A substitutional N impurity at the O site in hexagonal GeO2 (total magnetization (μB): 1 for q = +2, 2 for q = +1, metastable minimum for q = +1) was studied in HISS (remark: it has rearranged away from the named sites; the same atoms are lower as another defect; a lower electronic state was found; such values missed their lab check), where its Franck–Condon shift dFC in charge state +2, from the geometry of charge state +1 equals 2.05 eV, its SHR in charge state +2, from the geometry of charge state +1 equals 87, its effective harmonic phonon energy of the q = +2 potential energy curve in the +2/+1 configuration coordinate diagram equals 21 meV, its Franck–Condon shift dFC in charge state +1, from the geometry of charge state +2 equals 2.34 eV, its SHR in charge state +1, from the geometry of charge state +2 equals 140 and its effective harmonic phonon energy of the q = +1 potential energy curve in the +2/+1 configuration coordinate diagram equals 15 meV.

Within PBEsol, HfO2 in the polar orthorhombic Pca2_1 structure with Mg replacing 3.12% of the cations and O vacancies on 1.56% (compensating) and 3.12% (uncompensated) of the O sites (fully relaxed, single Hf31MgO61 SQS) (remark: not checked against measurements) is found to have a ⟨ε^S⟩, static relative permittivity of 22.3, a mean electronic dielectric constant of 5.45, a static dielectric constant for E ∥ a (long axis), clamped cell of 19.9, an ε22^S (static) of 24.0 and a static k value along the polar c axis at fixed strain of 23.1.

The band of the N-H stretch of weakly hydrogen-bonded NH2 bonded to Si (one mode per cell) at the reacting site after the step N-H* + HfI4 → N-HfI3* + HI on β-Si3N4(0001) (NH2: 6.0 nm⁻², NH: 6.0 nm⁻²) (cell area 1.5 nm²) was studied in PBEsol (remark: not checked against measurements; the product may have lower forms; rough, from few k-points), where its in-plane infrared intensity Ix + Iy per cell equals 100 km/mol.

A random distribution of F on the Si sublattice of NiSi in No. 62 (c = 6.2/100 per lattice site, or 12% relative to Si sites only) was studied in LDA on PBEsol geometries (remark: many defects may have changed form on relaxing; a cell changed shape, which a film might not allow), where its g(EF), electronic density of states per atom at the Fermi level equals 0.32 states/(eV atom).

dissociation of adsorbed cyclo[C(CH3)(SiI)CHCHCHCH] into adsorbed cyclo[C(CH3)(Si)CHCHCHCH] and adsorbed I on the Si-terminated ZrSi2(021) slab (axis convention c < a < b) was studied in optB88-vdW//rev-vdW-DF2 (remark: the same calculation in rev-vdW-DF2 missed its lab check), where its reaction barrier measured from the adsorbed reactant equals 0.16 eV.

Within optB88-vdW//rev-vdW-DF2, the reaction RhCp(CO)2* → Rh(CO)2* + (Cp)* on Rh(211) precovered with 7.3 CO per nm² (surface cell area 1.78 nm²) (remark: the same calculation in rev-vdW-DF2 missed its lab check on clean surfaces' barriers; the barrier may be too high, as the path starts above the reactants' lowest state; the clean surface's value is doubtful) is found to have a ΔETS relative to the clean surface (gas-phase reference for both) of 1.86 eV.

gaseous C(OH)2 (name: dihydroxocarbon) was studied in binary-encounter-Bethe (BEB) theory on Hartree-Fock orbitals with an ωB97M-V threshold (remark: this method missed its lab check), where its maximum total electron ionization cross section σ_max equals 5.18 Å².

a single Co adatom on Ta(110) with 0.25 ML Pt substituted into the top layer was studied in r2SCAN+rVV10 (remark: the added element's arrangement is assumed), where its ΔE for adatom–surface atom exchange equals 0.287 eV.

near-surface diffusion of atomic S into the Ru(10-10) slab (1.4 S atoms/nm² coverage, out of the favoured surface site into the favoured site 2.15 to 4.3 Å below the surface) was studied in rev-vdW-DF2 + harmonic transition-state theory (remark: not checked against measurements; rough, as the saddle is mainly a motion of other atoms; the saddle leads to a state with a displaced host atom), where its log10 k (k in s⁻¹) at 200 °C equals -58.2, its log10 k (k in s⁻¹) at 300 °C equals -45.9 and its log10 k (k in s⁻¹) at 400 °C equals -37.3.

a HfB2(10-10) slab in No. 191 (AlB2 structure type, stepped 16.3 Å slab, surface cell 4.69 Å × 4.69 Å, γ = 96°, on one slab face, the B site 0.63 Å beneath the outermost atom) was studied in r2SCAN (remark: r2SCAN probably overstates the clean faces' magnetism), where its q_Bader equals -0.62 e and its minimum B-B distance equals 1.586 Å.

Within HSE06, oxygen-vacancy–sulfur complex near the interface of an amorphous ZrO2 film on amorphous Al2O3 (0.1 Å into the a-Al2O3 from interface 1) (remark: one site in one model) is found to have a M_tot (spin) for charge state +3 of 1 μ_B, a distance from the S atom to its nearest bonded neighbor, O, in the +3 charge state of 1.572 Å, an IAO charge on the sulfur atom (q = +3) of 0.51 e and a largest atomic Hirshfeld spin population, on S, charge state +3 of 0.53 μ_B.

Within r2SCAN+rVV10, Cl-adsorbed ZrN(100) (θ = 1.2 Cl/nm², initially adsorbate-free surface) (0.84 nm² surface cell) (remark: from a provisional projection) is found to have a bond-averaged Cl-Zr ICOHP for added Cl atoms with Zr coordination number 1 of -4.34 eV and a mean ICOBI per Cl–Zr bond, added Cl with 1 Zr neighbours of 0.70.

A native N interstitial in wurtzite AlN in No. 186 (defect charge +3, Cs point symmetry) was studied in RPBE at r2SCAN's lattice, where its bond length r(N–N) in the defect center equals 1.147 Å.

Within HSE06, polar orthorhombic (Pca21) ZrO2 with Ca on 6.25% of the cation sites and Ta on 12.5% of the cation sites (stress-free, one quasi-random Zr26Ta4Ca2O64 cell, single domain, axis 1 the long one and 3 along the polarization as counted from fluorite) (remark: not checked against measurements) is found to have a piezoelectric stress coefficient e33 of -1.33 C/m², a piezoelectric stress coefficient e31 of -2.31 C/m², a piezoelectric stress coefficient e32 of -1.79 C/m², a piezoelectric stress coefficient e15 of -0.27 C/m² and a piezoelectric stress coefficient e24 of 0.84 C/m².

Within TASK on r2SCAN+rVV10 geometries, (001)-oriented polar orthorhombic Hf0.5Zr0.5O2 (space group Pca2_1) between short-circuited titanium-terminated TiN(111) electrodes (8 cation planes thick, ordered alloy, rock-salt TiN strained to fit the film, abrupt single-domain model, polarization counted from cubic fluorite, with 1/2 O removed and 1/2 N added for each outermost cation at its top interface, polarized away from the top interface) (remark: not checked against measurements; the film became distorted at an interface; the reference film became distorted at an interface) is found to have a ΔΦBn (top interface, vs. stoichiometric interface) of 0.21 eV.

Within HSE06, a C vacancy with added 3 H near the interface of SiO2 on the polar faces of 4H-SiC (distance from interface 1 3.8 Å, within 4H-SiC, (0001) Si-face in contact with SiO2) (remark: one site in one model; one charge is only metastable; this method missed its lab check) is found to have a defect level (+3/+1) above EV of 4H-SiC of -0.10 eV and a defect level (+2/+1) above EV of 4H-SiC of -1.25 eV.

Within r2SCAN with HSE06 band edges, a substitutional vanadium impurity at the Al site in AlInP2 in No. 115 (remark: less sure for a partly filled d or f shell; this method missed its lab check) is found to have an E(+1/0) - E_VBM of 0.29 eV, an E_CBM - E(+1/0) of 1.97 eV, an E(0/-1) - E_VBM of 1.71 eV and an E_CBM - E(0/-1) of 0.55 eV.

An O atom (bonded to 3 In and 1 Zn at 1.90 to 2.35 Å) in amorphous mixed oxide of indium, gallium and zinc in the atomic proportions 3:1:1 (defect-free, melt-quenched sample 7) was studied in LAK on r2SCAN geometries (remark: such values missed their lab check; a learned potential made the glass; the sign means little, as η is near 1), where its ¹⁷O C_Q equals 3.01 MHz.

C on As's site next to Se on As's site in zinc-blende GaAs in F-43m (charge 0, atom: Ga with 1 C at 2.02 Å, 2 As at 2.49 Å and 1 Se at 2.69 Å, 2.0 Å from the defect) was studied in r2SCAN, where its net Bader charge on Ga in the ground state equals 0.85 e and its Bader charge difference Δq of Ga (defective minus pristine crystal) equals 0.18 e.

Within PBEsol ΔSCF on r2SCAN geometries, a substitutional Sr impurity at the La site next to a substitutional Si impurity at the Al site in rhombohedral AlLaO3 in No. 167 (charge 0, atom: Si with 6 O at 1.80 to 1.83 Å, part of the defect) (remark: such values missed their lab check; the frozen core may make Si's shifts 10 to 20% too large) is found to have a ΔEB(Si 2p) relative to Si_Al (q = +1) of -0.11 eV.

Within a mean-field microkinetic model on RPBE//rev-vdW-DF2 (worse than guessing on published processes), the thermal ALD process for Ti5Si3 with Ti(CH3)Cl3 as the first precursor and SiH4 as the second reactant on Si- and Ti-co-terminated Ti5Si3(0001) (doses: 10 Pa for 2 s then 100 Pa for 10 s, with 5 s purges) (remark: this model missed its lab check; growth from the precursor alone may be false; the model has no sink for the precursor's carbon, so any that stays limits growth; saturation is unsure, as dense layers rebuild the surface; self-limited growth) is found to have a net number of Si atoms deposited per unit area per cycle at 200 °C of 0.83 atoms/nm² and a net number of Ti atoms deposited per unit area per cycle at 200 °C of 1.3 atoms/nm².

A substitutional N impurity at the S site next to a substitutional C impurity at the S site in tungstenite (WS2) in No. 194 (2H polytype, at the measured lattice, charge -1, C3v symmetry, local vibrational mode: the highest of 4, 2-fold degenerate) was studied in r2SCAN, where its Δω_harm (¹²C→¹³C at defect C) equals -28.5 cm-1.

Within TASK on r2SCAN geometries, BP (F-43m) with 3.12% of the P atoms replaced by S (1.3×10²¹ cm⁻³) (periodic charge-neutral doping, pristine r2SCAN lattice constants, SOC not included) (remark: not checked against measurements) is found to have an rms electron–impurity matrix element times supercell volume at momentum transfer 0.69 Å⁻¹, 0.04 eV from the band edge of 11 eV Å³.

A H interstitial defect next to an Y-site vacancy in cubic Y2O3 in No. 206 (charge -1, spin 1/2, on the Y site with 6 O at a mean 2.28 Å, about C1 symmetry, nucleus: Y with 6 O at 2.12 to 2.39 Å, 2.39 Å from the atom with the most spin) was studied in r2SCAN on HSE06 geometries (remark: this charge is never the stable one; the isotropic part lacks core polarization), where its ⁸⁹Y isotropic hyperfine coupling constant equals 5.61 MHz and its ⁸⁹Y dipolar hyperfine coupling constant T (A∥ = A_iso + 2T) equals 0.29 MHz.